First-principles data

Si0.40625Ge0.5Sn0.09375/SiGe (Ge content 50%) on Si0.5Ge0.5(001) by HSE06 + spin-orbit coupling => electron barrier from the first layer into the second -0.0256 eV, hole barrier from the first layer into the second 0.353 eV, calculated first layer's gap 0.641 eV, calculated second layer's gap 0.968 eV
In0.3125Al0.0625Ga0.625As0.6875Sb0.3125/In0.0625Al0.5625Ga0.375As0.5Sb0.5 on InP(001) by HSE06 + spin-orbit coupling => electron barrier from the first layer into the second 0.691 eV, hole barrier from the first layer into the second 0.141 eV, calculated first layer's gap 0.607 eV, calculated second layer's gap 1.44 eV
CdSe/Zn0.1875Cd0.8125S0.6875Se0.3125 on Zn0.125Cd0.875Se(001) by HSE06 + spin-orbit coupling => electron barrier from the first layer into the second 0.188 eV, hole barrier from the first layer into the second 0.209 eV, calculated first layer's gap 1.37 eV, calculated second layer's gap 1.77 eV
β-Al0.75In0.5Ga0.75O3/β-Ga2O3 on β-Al0.75In0.5Ga0.75O3(001) by a dielectric-dependent hybrid + spin-orbit coupling => electron barrier from the first layer into the second -0.150 eV, calculated first layer's gap 4.94 eV, calculated second layer's gap 4.80 eV
InAlSb (In content 68.75%)/indium antimonide on InSb(001) by HSE06 + spin-orbit coupling => electron barrier from the first layer into the second -0.314 eV, hole barrier from the first layer into the second -0.0568 eV, calculated first layer's gap 0.448 eV, calculated second layer's gap 0.0771 eV
In0.5625Al0.4375As0.4375P0.5625/In0.5Al0.3125Ga0.1875As0.8125P0.1875 on AlP0.375Sb0.625(110) by HSE06 + spin-orbit coupling => electron barrier from the first layer into the second -0.222 eV, hole barrier from the first layer into the second -0.162 eV, calculated first layer's gap 1.54 eV, calculated second layer's gap 1.15 eV
lead hafnate/LaSc0.25Y0.75O3 on BaSnO3(001) by a dielectric-dependent hybrid + spin-orbit coupling (remark: this method failed a lab check: barrier for electrons) => electron barrier from the first layer into the second 2.63 eV
Al0.375Ga0.625As/Al0.9375Ga0.0625As on Al0.9375Ga0.0625As(001) by HSE06 + spin-orbit coupling => electron barrier from the first layer into the second -0.138 eV, hole barrier from the first layer into the second 0.342 eV, calculated first layer's gap 1.79 eV, calculated second layer's gap 1.99 eV
GaN/In0.3125Al0.1875Ga0.5N on GaN(10−10) by HSE06 + spin-orbit coupling => electron barrier from the first layer into the second -0.560 eV, calculated first layer's gap 3.22 eV, calculated second layer's gap 2.47 eV
Al0.5Ga0.5As0.8125P0.1875/AlGaAs (Al content 75%) on GaAs(001) by HSE06 + spin-orbit coupling => electron barrier from the first layer into the second -0.0260 eV, hole barrier from the first layer into the second 0.0754 eV, calculated first layer's gap 1.91 eV, calculated second layer's gap 1.96 eV
InGaAs (In content 68.75%)/In0.375Al0.625As0.8125P0.1875 on In0.5Al0.5As(001) by HSE06 + spin-orbit coupling => electron barrier from the first layer into the second 0.875 eV, hole barrier from the first layer into the second 0.388 eV, calculated first layer's gap 0.479 eV, calculated second layer's gap 1.74 eV
AlAsSb (Sb content 50%)/indium phosphide on InP(001) by HSE06 + spin-orbit coupling => electron barrier from the first layer into the second -0.621 eV, hole barrier from the first layer into the second 0.439 eV, calculated first layer's gap 1.57 eV, calculated second layer's gap 1.38 eV
BaZr0.25Sn0.75O3/SrZrO3 on SrZrO3(001) by a dielectric-dependent hybrid + spin-orbit coupling (remark: this method failed a lab check: barrier for electrons) => electron barrier from the first layer into the second 1.15 eV
SiGe (Ge content 50%)/silicon on Ge(001) by HSE06 + spin-orbit coupling => electron barrier from the first layer into the second -0.435 eV, hole barrier from the first layer into the second 0.236 eV, calculated first layer's gap 0.668 eV, calculated second layer's gap 0.469 eV [experimental value: the interface of Si with Si0.5Ge0.5: conduction band offset 165 meV, or 0.165 eV (Si0.5Ge0.5's edge is the higher, film, strain-symmetrized pseudomorphic superlattice, approximate, temperature-dependent I-V transport), valence band offset 360 meV (Si0.5Ge0.5's edge is the higher, film, strained, on unstrained Si (y = 0), error 60 meV, in situ x-ray photoemission)]
AlP/AlAs0.5P0.5 on AlP(001) by HSE06 + spin-orbit coupling => electron barrier from the first layer into the second 0.0511 eV, hole barrier from the first layer into the second -0.401 eV, calculated first layer's gap 2.25 eV, calculated second layer's gap 1.90 eV
Zn0.4375Cd0.1875Mg0.375Se0.5625Te0.4375/Zn0.0625Cd0.5625Mg0.375Se on Zn0.0625Cd0.5625Mg0.375Se(001) by HSE06 + spin-orbit coupling => electron barrier from the first layer into the second -0.457 eV, hole barrier from the first layer into the second 0.529 eV, calculated first layer's gap 2.06 eV, calculated second layer's gap 2.13 eV